Computed values

the gas-phase ligand exchange HfCl4 + In(CH3)3 → Hf(CH3)Cl3 + In(CH3)2Cl was studied in transition-state theory with Eckart tunneling on PW6B95-D3(BJ)//ωB97X-D3(BJ) (remark: not checked against measurements; overstated, as the saddle lies below the reactants), where its log10 of the rate constant in cm³ molecule⁻¹ s⁻¹ (100 °C, high-pressure limit) equals -12.5, its log10 of the rate constant in cm³ molecule⁻¹ s⁻¹ (200 °C, high-pressure limit) equals -12.8, its log10 of the rate constant in cm³ molecule⁻¹ s⁻¹ (300 °C, high-pressure limit) equals -13.1 and its log10 of the rate constant in cm³ molecule⁻¹ s⁻¹ (400 °C, high-pressure limit) equals -13.3.
The complex formed by antisite gallium on the arsenic sublattice and a nitrogen-for-arsenic substitution (GaAs–NAs) in zinc-blende gallium arsenide (charge 0, spin 1, about Cs symmetry) was studied in DD-PBE0 on HSE06 geometries (remark: the ground state is unsure), where its net spin on all the As atoms equals 0.73 electrons, its net spin on all the Ga atoms equals 1.27 electrons and its net spin on all the N atoms equals 0.00 electrons.
A Ga atom (bonded to 4 O; 3.71 Å from the defect) at interstitial H (charge -1; as a hydroxyl; nearest metals Ga at 2.4 Å, Ga at 2.6 Å, Ga at 2.9 Å, Zn at 3.0 Å and Ga at 3.1 Å) in amorphous ternary oxide containing gallium and zinc in a mole ratio of 2 to 1 was studied in HSE06 on r²SCAN geometries (remark: such values missed their lab check; a learned potential made the glass; metals trap two of the electrons), where its quadrupole coupling C_Q of ⁷¹Ga equals 21.2 MHz.
Within B3LYP-D4/C-PCM, the second transition state in the aqueous cleavage of the Si-O bond of Si-OH at a bridgehead of the cage Si(OSiH2O)3SiH (a cluster model of SiO2) by water (helped by H3PO4) (3 further explicit waters, etchant at 1 mol/L, associative path; at this point: Si-O breaks and 2 H transfers) is found to have a Si-O distance (bond to the leaving group) of 1.802 Å and a magnitude of the imaginary frequency of 427 cm-1.
Within r²SCAN ΔSCF, Bi on Si's site next to Se on Si's site in diamond cubic Si [Fd-3m] (charge +1, atom: Se with 3 Si at 2.41 Å and 1 Bi at 3.21 Å, part of the defect) (remark: such values missed their lab check, which had only other elements; one k-point can split like atoms by about 0.3 eV; less sure, as charge may have moved towards the hole) is found to have a core-level Se 3d binding-energy shift (relative to Se on Si's site at charge 0) of 0.10 eV and a final-state (screening) part of the Se 3d shift (relative to Se on Si's site at charge 0) of 0.13 eV.
aqueous-phase Si–N bond breaking by H₃PO₄ in silicon nitride modeled by the Si(NH₂)₃-NH₂ cluster (no further explicit waters, etchant at 1 mol/L, associative path) was studied in ωB97M-V/SMD//B3LYP-D4 (remark: this method missed its lab check; the change with temperature is unreliable; ωB97M-V's Si-N barriers are far below those from measured etch rates), where its Gibbs energy barrier at 80 °C (largest rise from the reactants or any minimum reached first) equals 31.1 kJ/mol, its log10 of the Eyring rate per bond in s⁻¹ (80 °C, 1 mol/L of etchant) equals 8.3, its Gibbs energy barrier at 160 °C (largest rise from the reactants or any minimum reached first) equals 28.0 kJ/mol and its log10 of the Eyring rate per bond in s⁻¹ (160 °C, 1 mol/L of etchant) equals 9.6.
H replacing O in the TiN(001) / a-ZrO₂ / TiN(001) stack with 5.2 O atoms per nm² in excess (1.9 Å from the electrode's outer plane at interface 1, at a site bonded to 1 Ti + 2 Zr, 8.6×10¹³ per cm²) was studied in HSE06 (remark: one site in one model; includes a wider rearrangement of the stack; not checked against measurements), where its formation energy at the electrode's Fermi level (against H2 molecules and O2 molecules) equals 4.38 eV.
P on O's site in beta-Ga2O3 [C2/m] (on the O site with 4 Ga neighbours at a mean 2.01 Å, net spin 1 μB at charge +4 and 0 μB at charge +3) was studied in HISS + one-dimensional multiphonon theory with HSE06 coupling (remark: it has rearranged away from the named sites; one charge is never the lowest (negative U); the same atoms are lower as another defect; an unsure charge correction; one vibration describes it poorly; other routes probably dominate; such values missed their lab check badly, and real capture can be far faster), where its direct multiphonon capture cross-section at 300 K (electron capture at charge +4) equals 3.5e-20 cm².
Within HSE06, the complex formed by antisite carbon on the silicon sublattice and the fluorine interstitial (C_Si–Fᵢ) in 4H-silicon carbide (on the hexagonal site of Si, net spin 1 μB at charge 0 and 0 μB at charge -1, in a metastable form at charge -1) (remark: one charge is never the lowest (negative U); the pair isn't bound at some charges; such barriers missed their lab check, and real ones can be far lower) is found to have a classical capture barrier from the configuration-coordinate curves (electron capture at charge 0) of 0.04 eV, a Marcus capture barrier (electron capture at charge 0) of 0.06 eV and a Marcus capture barrier (hole capture at charge -1) of 1.59 eV.
Within r²SCAN+rVV10, TMSCl adsorbed on the clean Nb(110) surface (coverage 0.81 per nm², intact) (remark: at best metastable, as a reacted form is lower in r2SCAN+rVV10) is found to have a net Bader charge on the adsorbate of -0.14 e and a work function change on adsorption of -1.42 eV.
Within PBE0-D3(BJ)/SMD//B3LYP-D4, the aqueous cleavage of the Ta-O bond of TaO(OH)2-OTaO(OH)2 (a cluster model of Ta2O5) by HF2⁻ with NH4⁺ (3 further explicit waters, etchant at 1 mol/L, its parts already together, a path on which the metal first binds the new group) (remark: this method missed its lab check; includes the metal's uptake of water; the metal may hold too few waters; forms with a further bridge, which can be much lower, were left out) is found to have a Gibbs energy of the reactant complex relative to the separated reactants (25 °C) of -55.8 kJ/mol, a Gibbs energy of the first intermediate relative to the separated reactants (with the bond whole and a new group other than water on the metal, 25 °C) of -105.2 kJ/mol, a Gibbs energy of the third transition state relative to the separated reactants (2 H transfers, 25 °C) of -80.8 kJ/mol and a Gibbs energy of the product complex relative to the separated reactants (25 °C) of -100.8 kJ/mol.
Within HSE06, V_O in a-In-Ta-O (In:Ta = 5:1) (mean over 4 sites with 2 In + 1 Ta around the O site, Fermi level at the conduction band minimum, against ½O2) (remark: a learned potential made the glass; not checked against measurements; single trapped electrons weren't searched, and may be lower in hybrids; some of its traps are shallow in r2SCAN, and may ionise in a larger cell; at some sites another trap is over 1 eV lower) is found to have a formation energy (charge 0) of 3.75 eV.
Within HSE06-D3(BJ)//r²SCAN+rVV10 with a ωB97M-V cluster correction, the reaction O-H* + InMe2(dmp) → O-InMe(dmp)* + CH4 (first ligand exchange; dmp = 3-dimethylaminopropyl) on α-cristobalite SiO₂(101) with a single-silanol density of 4.9 nm⁻² (1.63 nm² cell) (remark: not checked against measurements; includes a rearrangement after desorption) is found to have a desorption energy of the gaseous product of -0.29 eV.
Within binary-encounter-Bethe (BEB) theory on G0W0 levels//ωB97X-D3(BJ), gaseous TaS2 (name: tantalum disulfide) (remark: not checked against measurements) is found to have an electron-impact ionization rate coefficient (Maxwellian electrons, kT = 2 eV) of 9.7e-16 m³/s, an electron-impact ionization rate coefficient (Maxwellian electrons, kT = 3 eV) of 6.4e-15 m³/s, an electron-impact ionization rate coefficient (Maxwellian electrons, kT = 5 eV) of 3.3e-14 m³/s and an electron-impact ionization rate coefficient (Maxwellian electrons, kT = 10 eV) of 1.4e-13 m³/s.
An In atom (with a share of the trapped electrons; neighbours O at 2.17, 2.17, 2.22 and 2.32 Å; nearest metal Zn at 2.74 Å; 2.77 Å from the defect) at interstitial H (charge -1; as a hydroxyl; nearest metals Zn at 2.4 Å, Zn at 2.5 Å, Zn at 2.7 Å, Zn at 2.8 Å and In at 2.8 Å) in amorphous In-Zn oxide (In:Zn = 1:5) was studied in HSE06 on r²SCAN geometries (remark: such values missed their lab check, which had only other elements; a learned potential made the glass; it may ionize in a larger cell; metals trap two of the electrons, and in HSE06 such forms are almost never as stable as charge +1; includes a lasting rearrangement of the glass), where its quadrupole coupling C_Q of ¹¹⁵In equals 153 MHz and its field-gradient asymmetry η equals 0.74.
the reaction Al(CH3)2Cl* → Al(CH3)Cl* + CH3* on Al-terminated RuAl(100) precovered with 2.5 (EtCp) per nm² (1.61 nm² cell) was studied in rev-vdW-DF2 (remark: the barrier may be too high, as the path starts above the reactants' lowest state; the saddle has no imaginary mode on a rigid slab; the layer rearranges into a higher form than its reference, and a lower one may exist; the search may have missed a lower arrangement of the layer), where its Al-C distance in the transition state (breaking bond) equals 2.83 Å, its net Bader charge on the adsorbate in the transition state equals -0.38 e and its zero-point correction to the forward barrier equals -0.01 eV.
Within PBEsol on HSE06 geometries, a rhodium-for-magnesium substitution (RhMg) in magnesium oxide [#225] (charge 0, spin 1/2, about D4h symmetry) is found to have a net spin on all the Mg atoms of 0.02 electrons, a net spin on all the O atoms of 0.26 electrons and a net spin on all the Rh atoms of 0.72 electrons.
Within r²SCAN+rVV10, layered hexagonal (held flat) ZnO with Li on 25% of the cation sites and In on 25% of the cation sites (stress-free, one quasi-random Zn24Li12In12O48 cell) is found to have a volume per cation site of 23.52 Å³ and a c/a ratio of 1.275.
An N atom (in C6H18N3O3Ti; bonded to 2 C and Ti; one of 3 alike) of the adsorbed product of the step O-Ti(NMe2)3* + O3 → O-Ti(NMe2)2(NMeCH2-OOOH)* (earlier: Ti(NMe2)4 binds at O-H and loses NMe2 as HNMe2) on hydroxylated anatase TiO2(001), with 4.7 terminal OH per nm² (coverage 0.78 per nm²) was studied in PBEsol ΔSCF on r²SCAN+rVV10 geometries (remark: not checked against measurements; the real surface's full reconstruction is left out; the product may have lower forms), where its core-level N 1s binding-energy shift (relative to N bonded to 2 C and Ti in gaseous Ti(NMe2)4) equals 0.41 eV.
Co migration by the interstitial mechanism in Ni2Si [Pnma] (axes b < a < c) was studied in r²SCAN, where its Bader charge of Co (at the transition state) equals -0.64 e, its magnetic moment of Co (at the transition state) equals 0.77 μB, its relaxation volume (at the transition state) equals 18.6 Å³, its shortest Co-Si distance (at the transition state) equals 2.08 Å and its shortest Co-Ni distance (at the transition state) equals 2.14 Å.
Within HSE06-D3(BJ)//r²SCAN+rVV10, the reaction PH3(g) → PH2* + H* (dissociative adsorption) at two neighbouring top atoms (bare C and bare C) on otherwise H-terminated diamond (111) surface (0.88 nm² cell) (remark: not checked against measurements; a structure isn't fully relaxed; its electronic state is in doubt) is found to have an adsorption energy before reaction (negative if bound) of -0.31 eV and a reaction energy (from the separated reactants to the product) of -3.60 eV.
Within transition-state theory with Eckart tunneling on PBE0-D3(BJ)//ωB97X-D3(BJ), the gas-phase ligand exchange Ru(MeCp)2 + AlCl3 → Ru(MeCp)Cl + Al(MeCp)Cl2 (remark: not checked against measurements; in ωB97M-V at 300 °C it's limited by the products' separation, so only an upper bound) is found to have a log10 of the rate constant in cm³ molecule⁻¹ s⁻¹ (100 °C, high-pressure limit) of -39.8, a log10 of the rate constant in cm³ molecule⁻¹ s⁻¹ (200 °C, high-pressure limit) of -33.0, a log10 of the rate constant in cm³ molecule⁻¹ s⁻¹ (300 °C, high-pressure limit) of -28.5 and a log10 of the rate constant in cm³ molecule⁻¹ s⁻¹ (400 °C, high-pressure limit) of -25.4.
Sb on Hf's site in HfSiO4 [I41/amd] (charge -2, spin 1/2, about D2d symmetry, nucleus: Hf with 8 O at 2.03 to 2.39 Å, 3.64 Å from the atom with the most spin, mean of 4 alike) was studied in r²SCAN on HSE06 geometries (remark: this charge is never the stable one; the isotropic part lacks core polarization), where its isotropic ¹⁷⁷Hf hyperfine coupling a equals -6.03 MHz and its axial ¹⁷⁷Hf hyperfine coupling b (A∥ = a + 2b) equals -0.67 MHz.
The reaction N-AlMeCl* + H → N-AlMe* + HCl (ligand's removal by a hydrogen atom; following N-H* + AlMe2Cl → N-AlMeCl* + CH4; the grafted Al is bonded to one N and one NH2 of the surface) on AlN(101̄0) slab whose top Al atoms each carry one NH₂ and whose top N atoms each carry one H (0.93 nm² cell) was studied in rev-vdW-DF2//r²SCAN+rVV10 (remark: not checked against measurements), where its adsorption energy before reaction (negative if bound) equals 0.03 eV, its reaction energy (from the separated reactants to the separated products) equals 0.75 eV and its reaction energy (from the separated reactants to the adsorbed products, before desorption) equals 0.86 eV.